Calculated properties

At the rev-vdW-DF2 level, orthorhombic In₂Te₃ (Fmm2, No. 42) shows a computed band gap of 0.00 eV. When In2Te3 (sphalerite, high-temperature, F-43m) is measured, the band gap is 1.0 eV (298 K, approximate). At the B1WC level, rhombohedral Bi₂Te₃ (R-3c, No. 167) shows a computed band gap of 1.00 eV. Experimentally, Bi2Te3 (R-3m) has a band gap of 0.13 eV (298 K).